Simulation summary

As2 In6 N3 P1 (P31m) | DFT (PBEsol) | average volume per atom: 20.9 A^3/atom
TaTiCoRu5 (Pm) | r2SCAN meta-GGA | average volume per atom: 13.9 A^3/atom
Ir2 Sn1 U2 (P4/mbm) | PET-OMat-S (machine-learned potential) | average volume per atom: 20.9 A^3/atom
Cu5 Pt1 Zn6 (Immm) | MACE-MPA-0 (machine-learned potential) | average volume per atom: 13.3 A^3/atom
O12 Sb6 Te1 (R-3) | r2SCAN+D3(BJ) | average volume per atom: 16.0 A^3/atom
Ga3 In1 Rh4 Zr4 (Imm2) | PET-MAD-S 1.6 (machine-learned potential) | average volume per atom: 17.4 A^3/atom
In1 La1 Sr1 (P6₃/mmc) | PET-MAD-S 1.6 (machine-learned potential) | average volume per atom: 33.9 A^3/atom
InGa3ScAlN6 (R3) | r2SCAN meta-GGA | average volume per atom: 12.3 A^3/atom
Ni1 Pt1 Si1 (P4/nmm) | r2SCAN+rVV10 | average volume per atom: 12.5 A^3/atom
In5 Sr1 (P6/mmm) | r2SCAN meta-GGA | average volume per atom: 27.7 A^3/atom
Sc2Pd3Au4 (C2/m) | DFT (PBEsol) | average volume per atom: 16.6 A^3/atom
Ag5 Au6 Ge1 (Immm) | r2SCAN meta-GGA | average volume per atom: 17.4 A^3/atom